compound  symmetry  case  method  remark  result
Au<sub>3</sub>Na  Fm-3m  -  PBEsol  -  E<sub>form</sub> -0.1 eV per atom
tolbachite (CuCl2)  C2/m  sheet, 2 layers  PBE+D4  -  ionization potential 7.0 eV
BiIn<sub>2</sub>  P-6m2  (11-20) surface, 13.6 Å thick  r2SCAN  -  electronic density of states near the Fermi level (within about 0.2 eV) 0.471 states/eV per atom
WTaCN  Pmm2  B<sub>C</sub>, site fraction 1/8  r2SCAN  -  electronic density of states near the Fermi level (within about 0.4 eV) 0.145 states/eV per atom
Ga<sub>3</sub>InTeSe<sub>3</sub>  P3m1  P<sub>Se</sub> (site 2 of 3), site fraction 1/12  LDA  doubtful: it includes the strain energy of another functional's geometry  substitution energy 1.6 eV
Nb<sub>4</sub>ZrHf<sub>3</sub>N<sub>8</sub>  P-6m2  -  PBEsol  -  electronic density of states near the Fermi level (within about 0.4 eV) 0.357 states/eV per atom
hexagonal FeTe  P63/mmc  (10-10) surface, 7.1 Å film  PBE  -  surface energy σ 0.6 J/m2
SrTiO<sub>3</sub> (STO)  P4/mmm  vanadium-for-titanium substitution, 25% V doping, +1.5% biaxial strain in the (001) plane  PBEsol  -  unit-cell edge length a 3.954 Å; c lattice constant 3.823 Å; ⟨d⟩ from the doped site to its 6 NNs 1.926 Å; atomic volume change ΔΩ/Ω<sub>0</sub> -0.835 %
CoCl<sub>2</sub> (cobalt(II) chloride)  -  sheet  PBEsol  -  WF 6.0 eV
NiSiAs  F-43m  -  LDA  -  unit-cell edge length a 5.580 Å; mass density 6.181 g/cm3; mean NN distance 2.416 Å; minimum nearest-neighbour distance 2.416 Å
C11b molybdenum digermanide  -  -  MS2  -  electronic density of states near the Fermi level (within about 0.4 eV) 0.225 states/eV per atom
AlGa<sub>2</sub>N<sub>3</sub>  P3m1  (11-20) surface, 9.5 Å thick  WC  -  CBM depth below vacuum 3.9 eV